DFT results

When CuMoO₄ [P1̄, #2] is calculated with r2SCAN, the a-axis CTE at 300 K is 37.0 ppm/°C, the αb (300 K) is -3.2 ppm/°C and the axial thermal expansivity αc at 300 K is 7.0 ppm/°C.
When argutite (GeO₂) is calculated with r2SCAN, the a-axis CTE at 300 K is 6.9 ppm/°C, the αb (300 K) is 6.9 ppm/°C and the axial thermal expansivity αc at 300 K is 2.2 ppm/°C. In the lab, it shows a linear thermal expansion coefficient of 7.01 10⁻⁶/K (tetragonal, in the basal plane, 300 K) and a linear thermal expansion coefficient of 1.61 10⁻⁶/K (tetragonal, along c, 300 K).